Computed values

formula & case & functional & remark & adsorbed-product state energy with respect to the isolated reactants (with annealing of the surface) [eV] \\
\hline
amine-functionalized monoclinic HfO2(001) bearing 3.8 bridging NH2 and 3.8 bridging OH groups per square nanometer & reaction Hf(NMe2)4 → HfC8H24N4(H)* (in which the surface's O-H bond parts, with what it took from the surface in brackets; Hf(NMe2)4 = tetrakis(dimethylamido)hafnium), simulation cell cross-section 1.06 nm² & ωB97M-V//r2SCAN+rVV10 & not checked against measurements; the slab has a lower form & -2.34 \\